DFT results

Task: estimate the HISS result for Zr-site Re in monoclinic ZrO2 (spin state with total moment 1 μB for defect charge +2 and 2 μB for defect charge +1) (remark: the host also self-traps holes; such barriers missed their lab check, and real ones can be far lower).
Answer: ΔEb for h⁺ capture (Marcus), initial charge state +1 0.32 eV